RPBE gives a single tantalum adatom at an A-type step, with its square microfacet, on Os(0001) an energy at the step's foot relative to the terrace of -1.415 eV.
DFT-PBEsol predicts that an adsorbed Rh monomer at a type-B step (triangular microfacet) on Au(111) (remark: the adatom is metastable, as it's lower once it enters or rearranges the surface; functionals disagree on its spin) has an energy at the step's foot relative to the terrace of -1.053 eV.
DFT-PBEsol predicts that a single magnesium adatom at an A-type step, with its square microfacet, on Rh(111) has an energy at the step's foot relative to the terrace of -0.885 eV.
RPBE predicts that a lone Sn adatom at a step of Pt(100) whose edge runs along a close-packed row has an energy at the step's foot relative to the terrace of -0.027 eV.